Computed values

| Crystal | Space group | Theory | Remark | Result |
|---|---|---|---|---|
| orthorhombic calcium zirconium trioxide (100) surface | Pnma | DFT (r2SCAN) | on (100), nearest to O | r2SCAN H2(g) dissociative chemisorption barrier 0.22 eV; r²SCAN barrier height ΔE‡ for dissociating adsorbed H2 0.31 eV; energy of the H2 dissociation transition state with the r2SCAN functional 0.22 eV |
| Co12LaB6 | R-3m | DFT (r2SCAN) | - | modulus of rigidity 122 GPa; elastic modulus 306 GPa |
| Pt3Hf3Sb4 | I-43d | DFT (r2SCAN) | - | cell volume per atom 20.8 A^3/atom |
| KSi25P5 | Imm2 | r2SCAN+rVV10 | - | mass density 2.35 g/cc; energy above the lowest-energy combination of other phases 54 meV per atom; E_coh per atom 4.55 eV per atom |
| Au2CaGe2 | I4/mmm | DFT (r2SCAN) | - | modulus of rigidity 22 GPa; elastic modulus 60 GPa |
| La2GaO2Cl | Cmcm | r2SCAN+rVV10 | - | net magnetization 0.00 Bohr magnetons per atom |
| TaZrSi2PS | P4/nmm | DFT (r2SCAN) | - | formation enthalpy -0.99 eV per atom |
| PrCsTeCl2 | Pnma | r2SCAN+rVV10 | 4f moments left out | net magnetization 0.00 Bohr magnetons per atom |
| HgAuMn | Amm2 | DFT (r2SCAN) | - | largest site-resolved magnetic moment 4.22 μ_B; magnetization 0.00 T; absolute DOS spin polarization at EF 8 %; energy advantage of parallel spin alignment over the best alternative arrangement -64 meV per magnetic atom |
| Fe12NaAs6 | P-31m | DFT (r2SCAN) | - | cell volume per atom 15.0 A^3/atom |
| SrCaBN2Cl | Pnma | an estimate of Ce³⁺'s light (r2SCAN+U ΔSCF and a learned potential's force constants) | - | estimated Stokes shift for trivalent cerium 0.44 eV; estimated FWHM of each of the two Ce³⁺ emission bands at room temperature 273 meV |
| half-Heusler SnPtZr | - | hybrid DFT (HSE06) | - | calculated Eg (direct) 2.17 eV |